DFT results

SnGeSeS₃ (Pm) / PET-OMAD-S (machine-learned potential) (remark: doubtful: it includes the strain energy of another functional's geometry) / ΔE_mix vs. P2/m SnGeSe₄ and P2/m SnGeS₄ 3.622 meV per atom